Simulation summary

DFT-r2SCAN predicts that Ba2NBr [R-3m, no. 166] has a volumetric mass density of 5.21 g/cm^3, an energy relative to competing phases of -40 meV per atom and a cohesive energy of 4.00 eV atom⁻¹.
r2SCAN+rVV10 predicts that Y5Ge6 [Cmcm, no. 63] has a volumetric mass density of 6.01 g/cm^3, an energy relative to competing phases of 14 meV per atom, a cohesive energy of 5.12 eV atom⁻¹ and an electronic DOS g(EF) of 0.42 per eV per atom.
DFT-r2SCAN predicts that ReNi [P4/mmm, no. 123] has a volumetric mass density of 16.20 g/cm^3, an energy relative to competing phases of 177 meV per atom, a cohesive energy of 5.91 eV atom⁻¹ and an electronic DOS g(EF) of 1.18 per eV per atom.
DFT-r2SCAN predicts that MnIr3 [Pm-3m, no. 221] has a volumetric mass density of 18.83 g/cm^3, an energy relative to competing phases of 29 meV per atom, a cohesive energy of 6.37 eV atom⁻¹ and an electronic DOS g(EF) of 0.95 per eV per atom.